With r2SCAN meta-GGA, we obtain for MgZnAl2 [I4/mmm, #139] an ε1 at 633 nm of -39 and an absorptive part ε2 of the complex permittivity for 633 nm light of 44.

With r²SCAN+rVV10, we obtain for CsLiIn2Br8 [R32] a dNN(In–Br) of 2.52 Å, a dNN(Li–Br) of 2.86 Å and a dNN(Cs–Br) of 3.91 Å.

Calculations on C6H9NO4 [P2_12_12_1, #19] with r²SCAN+rVV10 yield an electron effective mass along [100] of 2.0 m₀, an electron effective mass along c of 6.1 m₀ and an electron mass parallel to the b-axis of 13 m₀.

Calculations on Ag2MnBr6 [Pnnm] with r²SCAN+U+rVV10 yield a density of states at the Fermi level of 0.61 per eV per atom.

With r2SCAN meta-GGA, we obtain for Ca8RhPt2 [Cm, #8] a worst-axis ρ0λ of 52.5 ×10⁻¹⁶ Ω m².

Calculations on Cs2CuHgBr6 [I4/mmm, #139] with r²SCAN+rVV10 shifted to the HSE06 gap yield a static refractive index n(0) of 2.20, an electronic part of the relative permittivity (εel) of 4.84, a refractive index n (λ = 589 nm) of 2.22, a zero-frequency electronic birefringence Δn(0) of 0.128, an optical anisotropy Δn (589 nm) of 0.103 and a direct optical absorption onset E_onset at 1 μm⁻¹ of 1.64 eV.

With r2SCAN meta-GGA, we obtain for BaRuRhGe2 [I-4m2, #119] a CIELAB lightness L* of 72, a CIELAB a* (+ red, − green) of -1, a CIELAB yellow-blue coordinate b* of 2 and a CIELAB chroma of 2.

Calculations on Fr4Ca3Cl10 [I4/mmm] with r²SCAN+rVV10 yield a calculated min. direct gap of 5.70 eV, a bandgap calculated with spin–orbit coupling (SOC) of 5.56 eV and a calculated smallest direct gap including spin–orbit coupling (SOC) of 5.60 eV.

With r²SCAN+rVV10, we obtain for BiScS2 [P2/c, #13] (remark: metallic, and in good metals electrons carry most of the heat) a bulk-to-shear modulus ratio of 3.50, a longitudinal speed of sound of 4.15 km/s, a speed of sound (transverse waves) of 1.89 km/s, an average speed of sound of 2.13 km/s, a Debye temp. of 219 K and a theoretical minimum κL of 0.52 W/(m K).

With r²SCAN+rVV10, we obtain for La8AsP3Se4 [R-3m, #166] an E_form of -2.12 eV/atom.

With r2SCAN meta-GGA, we obtain for Ba3RhPt6B2 [R-3m, #166] a per-atom electron population of the occupied Ba(5p) states of 5.9, a normalized first moment of the occupied Ba 5p projected density of states about EF of -13.39 eV, a per-atom electron population of the occupied Rh(4d) states of 8.7, a normalized first moment of the occupied Rh 4d projected density of states about EF of -1.40 eV, a per-atom electron population of the occupied Pt(5d) states of 9.0 and a normalized first moment of the occupied Pt 5d projected density of states about EF of -3.52 eV.

With r²SCAN+rVV10, we obtain for Cs2TlAcBr6 [P2_1/c, #14] a calculated smallest direct gap including spin–orbit coupling (SOC) of 3.90 eV.

With r2SCAN meta-GGA, we obtain for Zn3(VO)2(PO4)4 [Fmm2] a cell volume per atom of 12.9 A^3/atom.

Calculations on KPt2S3 [R-3m, #166] with r2SCAN meta-GGA yield an electron DOS mass mde of 1.3 m₀, a conduction band effective density of states Nc at 300 K of 3.6e+19 cm^-3, a splitting between the lowest and second-lowest conduction bands of 0.46 eV, an effective mass of holes of 1.7 m₀, a hole DOS effective mass of 7.7 m₀ and a hole effective density of states (Nv) at 300 K of 5.3e+20 cm^-3.

With r2SCAN meta-GGA, we obtain for MoSi2-type Au2Al [I4/mmm, #139] a worst-axis ρ0λ of 14.1 ×10⁻¹⁶ Ω m².

Calculations on MnFe3V2(PO4)6 [P1, #1] with r²SCAN+U yield a mean Bader charge on manganese atoms of 1.97 e, a mean Bader charge on iron atoms of 2.04 e, a mean Bader charge on vanadium atoms of 2.07 e, a mean Bader charge on phosphorus atoms of 3.90 e and a mean Bader charge on oxygen atoms of -1.49 e.

Calculations on Cs3NbCl7 [P4/mbm, #127] with r²SCAN+rVV10 yield a site-projected magnetic moment of Nb of 0.62 μ_B.

Calculations on BaHf2CuP4 [Cmcm] with r2SCAN meta-GGA yield an interband contribution to ε2 at 3 eV of 11 and an interband contribution to ε2 at 5 eV of 9.1.

With r2SCAN meta-GGA, we obtain for SrLaPd2P2 [P-3m1, #164] a CIELAB lightness L* of 67, a CIELAB a* (+ red, − green) of -4, a CIELAB yellow-blue coordinate b* of 5 and a CIELAB chroma of 7.

Calculations on PbGeS3 [P2_1/c, #14] with r²SCAN+rVV10 shifted to the HSE06 gap yield a refractive index n at 41° from [100] (λ = 589 nm) of 2.78, a principal index of refraction at λ = 589 nm with vibration direction 25° from c of 2.78 and a refractive index nb at 589 nm of 2.85.

With r2SCAN meta-GGA, we obtain for Mn2Zn5 [C2/c] a fractional change in magnetic moment per fractional change in volume of 0.58 and a bulk modulus B of 90.5 GPa.

Calculations on Zr2Pt2Au [P4/mbm, #127] with r2SCAN meta-GGA yield a R(450 nm) of 47 %, a R(550 nm) of 44 %, a R(633 nm) of 48 % and a R(650 nm) of 50 %.

With r2SCAN meta-GGA, we obtain for Sm2Pd2Pb [P4/mbm, #127] a small-sphere absorption in water over the 400–700 nm range of 14 μm²/μm³ and a small-sphere absorption in water over the 700–1350 nm range of 6.5 μm²/μm³.

Calculations on Sc2RuCu [P4/mmm, #123] with r2SCAN meta-GGA yield a density of states at the Fermi level of 0.51 per eV per atom.

Calculations on Mg2SiTe4 [Pnma, #62] with HSE06 hybrid DFT yield a calculated band-gap energy of 1.61 eV.

Calculations on Nb2Mn4Si5 [Ibam, #72] with r2SCAN meta-GGA yield a B0 of 155 GPa.

Calculations on La3YSn2 [Ibam] with r2SCAN meta-GGA yield a single-crystal elastic constant C44 of 23.7 GPa, a single-crystal elastic constant C55 of 16.8 GPa and a single-crystal elastic constant C66 of 24.1 GPa.

Calculations on MgAg2In [Fm-3m, #225] with r2SCAN meta-GGA yield a density of states at the Fermi level of 0.20 per eV per atom.

Calculations on CuAu6Zn5 [Cmmm, #65] with r2SCAN meta-GGA (remark: metallic, and in good metals electrons carry most of the heat) yield a bulk-to-shear modulus ratio of 6.80, a longitudinal speed of sound of 3.43 km/s, a speed of sound (transverse waves) of 1.20 km/s, an average speed of sound of 1.37 km/s, a Debye temp. of 164 K and a theoretical minimum κL of 0.52 W/(m K).

Calculations on NbVSn [I4mm, #107] with r2SCAN meta-GGA yield a net spin moment of 0.08 μB/atom.

Calculations on Ba2PtAg2 [C2/m, #12] with r2SCAN meta-GGA yield a cell volume per atom of 30.8 A^3/atom.

With r2SCAN meta-GGA, we obtain for MgHg(SeO4)2 [C2/m, #12] a me* (18° from [101]) of 0.44 m₀, an electron mass parallel to the b-axis of 0.47 m₀ and an electron effective mass in a direction tilted 20 degrees from the c axis of 0.60 m₀.